DFT results

formula, space group, case, theory, result
Ga3Al2PSb4, "R3m, no. 160", "(11-20) slab, slab thickness = 8.5 Å", DFT-PBEsol, specific surface energy 0.54 J/m^2
V12Al3Sn, "Fm-3, no. 202", -, DFT-PBEsol, cell volume per atom 13.8 Å³ per atom
TaOI2, "C2/m, no. 12", "2D sheet, 1 ML", HSE06+D3, calculated lowest direct bandgap 2.007 eV
Zr3TaAl2C2, "Cm, no. 8", -, DFT-PBEsol, mean density of states in a window of roughly ±0.4 eV centred on EF 0.363 states/eV per atom; excess enthalpy over a mechanical mixture of P63/mmc Ta2AlC and P63/mmc Zr2AlC -15.69 meV/atom
NbMo2N3, "P6_322, no. 182", -, PET-MAD-S 1.6 (machine-learned potential), formation energy from the elements -0.74 eV atom⁻¹
Cs2Sn2O3, R-3m, "neutral O vacancy, 28-atom cell, from the pure elements", DFT-PBEsol, defect formation enthalpy ΔHf 3.86 eV
PdSnSe4, -, "neutral antisite Se on the Sn sublattice (Se_Sn) in a sheet, cell size N_atoms = 36", DFT-r2SCAN, IP 5.97 eV
Ca4CuAg3Co2O4S4, "C222, no. 21", -, BEEF-vdW, calculated bandgap energy 0.00 eV